First-principles data

[r²SCAN] amorphous InGaZnO4 with a low mass density of 4.75 g cm⁻³, Zn atom (bonded to 4 O; 3.95 Å from the defect) at an O vacancy holding one H (charge +1; as H on metal; the missing O was bonded to 2 In and 1 Ga; nearest metals Ga at 1.9 Å, In at 2.4 Å, In at 2.9 Å, Zn at 3.3 Å and Zn at 4.0 Å) (remark: not checked against measurements; a learned potential made the glass; without the cell's charged background, about 0.2 eV higher per unit of positive charge; with the core hole its sign may differ): initial-state Zn 1s core-level binding energy shift relative to the Zn average in the defect-free film = -0.04 eV, defect-induced initial-state shift in the Zn 1s binding energy of the same atom = 0.04 eV